First-principles data

* bixbyite In2O3 (space group Ia-3), Be on In's site, charge +1, spin 1, on the In site with 6 O at a mean 2.19 Å, about C1 symmetry, nucleus: In with 6 O at 2.12 to 2.27 Å, 2.23 Å from the atom with the most spin: DD-PBE0 on HSE06 geometries (remark: a lower, rearranged state exists; the isotropic part lacks core polarization) isotropic part of the ¹¹⁵In hyperfine interaction -36.5 MHz, b(¹¹⁵In) (A∥ = a + 2b) -1.24 MHz